First-principles data

CsBaBi (P4/nmm) | HSE | max. Γ phonon freq. (computed cell) 106.7 cm⁻¹
AlB2N3 (Cmc21) | mBJ | calculated bandgap 5.8 eV
Ga4N3As (P3m1), +3% uniaxial strain along [1-100], other dimensions held | MVS | density of states within about 0.2 eV of the Fermi energy 0.054 states/eV per atom
InKCl3 (R3) | GW (G₀W₀@HSE06) | calculated bandgap 4.5 eV
MoFe5Ge2 (P-4m2) | r²SCAN | formation energy 0.1 eV/atom
In5N2PSbAs (Cm) | GGA-PBEsol | a 21.22 angstrom | lattice parameter b 3.907 angstrom | c-axis lattice parameter 5.633 angstrom | density ρ 6.111 g/cm^3 | mean nearest-neighbour (NN) spacing 2.351 angstrom | ∠(a, c) of the conventional cell 105.1 deg
FeK2GeTe4 (I-42m) | DFT-LDA | cell volume per atom 29 Å^3/atom
cinnabar (HgS) (P3221), +1.5% shear strain between [0001] and [1-100] | SevenNet-l3i5+D3(BJ) (machine-learned potential) | lowest zone-centre optic mode frequency (negative when imaginary) 34.82 cm⁻¹
RbPBr6 (C2/m) | HSE | cell volume per atom 37 Å^3/atom
KCdSbCl6 (P312) | r²SCAN | a 6.884 angstrom | c-axis lattice parameter 6.789 angstrom | density ρ 2.896 g/cm^3 | mean nearest-neighbour (NN) spacing 2.703 angstrom | minimum first-shell coordination distance d_min of Cl 2.643 angstrom | maximum first-shell bond length around chlorine 2.672 angstrom
In2Sc3La2N7 (R3m) | r²SCAN+D3(BJ)+SOC | calculated bandgap 0.8 eV
WNb6Pd (I4/mmm) | HSE | formation energy -0.1 eV/atom